Formula	Symmetry	System	Method	Remark	Result
ordered Mg0.6Zn0.4S0.4Te0.6	Imm2, orthorhombic	-	r2SCAN+SOC	-	computed bandgap energy 1.7 eV
Pt7Co	Fm-3m, cubic	-	DFT-r2SCAN	doubtful	magnetic moment 0.6 μB/atom
CaFeSi2	Cmcm	at 10 GPa	DFT-PBEsol	-	magnetic moment 0.0 μB/atom
Pb2Ti4O9F2	C2/m	-1% biaxial strain in the (010) plane	DFT-r2SCAN	-	directionally averaged hole effective mass (harmonic mean) 1.826 m_0; strain energy 1.819 meV/atom; mean biaxial stress (tension positive) -1.996 GPa
Ta5Zn3	I4/mcm	-	DFT-PBEsol	doubtful: the average over energy may be far from the value at the Fermi level itself, and can even change the other way	DOS within ~0.4 eV of EF 0.767 states/eV per atom
ordered In0.5Ga0.25Al0.25P	R3m, rhombohedral	+1.6% biaxial strain in the (0001) plane	LAK	-	conduction-band effective mass 0.18 m_0
NaCaPbNbO6	F-43m	-	TPSS	-	formation energy from the elements -2.0 eV per atom
Mn2Co4SiGe	P4/mmm	-	optB88-vdW	-	DOS within ~0.2 eV of EF 0.301 states/eV per atom; spin polarization near EF 97.06 %; largest atomic spin magnetic moment 3.040 μB
VZn7	Fm-3m, cubic	-	SevenNet-0 (machine-learned potential)	-	K0 102 GPa
Fe4Pt3Ni	C2/m, monoclinic	-	DFT-r2SCAN	-	formation energy from the elements -0.3 eV per atom
FeCo2S4	C2/m, monoclinic	-	DFT-r2SCAN	doubtful: it relaxed to a cell whose proportions differ from the given one's by over 8%	longitudinal sound velocity vl (polycrystalline) 5.209 km s⁻¹; aggregate shear-wave velocity VS 3.370 km s⁻¹; Debye temperature derived from elastic moduli 448.4 K
Fe5GaSn2	P4/mmm, tetragonal	-	DFT-PBEsol	-	ρ_calc 9.117 g/cc; ⟨dNN⟩ 2.550 Å; cell parameter a 6.095 Å; lattice parameter c 5.750 Å; mean bond length between the Sn site and its 8 nearest neighbours 2.619 Å
ordered Ta1.25Nb0.75MnIn	I4mm, tetragonal	-	LDA (VWN)	-	DOS within ~0.4 eV of EF 0.756 states/eV per atom
HfTiNi	Pnma, orthorhombic	-	SevenNet-l3i5 (machine-learned potential)	-	lowest zone-centre optic mode frequency (negative when imaginary) 54.16 1/cm
TbRu2CP	Cmcm, orthorhombic	-	SevenNet-0 (machine-learned potential)	-	volume per atom 15 Å³/atom
Y2Al3BN6	R3, rhombohedral	-	DFT-PBEsol	-	ρ_calc 3.884 g/cc; ⟨dNN⟩ 1.815 Å; cell parameter a 5.536 Å; lattice parameter c 17.09 Å; mean bond length between the Y site and its 4 nearest neighbours 2.242 Å